DFT results

InCuY2S4 in Cmcm, hole carriers
functional: r²SCAN+SOC
remark: The undoped crystal's own electrons and holes change the coefficient by 10 μV/K or more up to 10¹⁸ per cm³ at 900 K, and the second set's often at heavier doping and lower temperature too. Those values hang on the gap, and on giving electrons and holes the same relaxation time. r2SCAN usually makes a gap too narrow. HSE06 gives these bands a gap of 1.35 eV
thermopower at 300 K for a doping level of 1e+18 cm⁻³: 452 μV/K
thermopower at 300 K for a doping level of 1e+19 cm⁻³: 259 μV/K
thermopower at 300 K for a doping level of 1e+20 cm⁻³: 97 μV/K
thermopower at 300 K for a doping level of 1e+21 cm⁻³: 49 μV/K

KCr3S5 in C2/m, at 300 K
functional: r²SCAN
median speed of heat-carrying phonons along the highest-κ direction: 2.2 km/s
median τ_ph (heat carriers, highest-κ direction): 7.1 ps

YBiAs2O8 in I-4m2, conduction electrons
functional: r²SCAN+SOC
peak τ-scaled power factor σS²/τ at 300 K: 8.0 ×10¹⁰ W/(m K² s)
peak τ-scaled power factor σS²/τ at 600 K: 19 ×10¹⁰ W/(m K² s)
peak τ-scaled power factor σS²/τ at 900 K: 31 ×10¹⁰ W/(m K² s)

ordered In1.5Ga0.5O3 in R-3
functional: r²SCAN
highest infrared-active longitudinal optical mode frequency: 645 cm-1